bare Ru(0001) following sulfur adsorption, 11.9 × 10¹⁴ cm⁻² S added, removal of one surface atom as Ru(g), 0.76 nm² cell
functional: rev-vdW-DF2//r²SCAN+rVV10
remark: not checked against measurements; a rebuilt layer, which a real surface needn't reach; an upper bound
lowest removal energy found among the sites, with any ligands supplied by the surface: 7.59 eV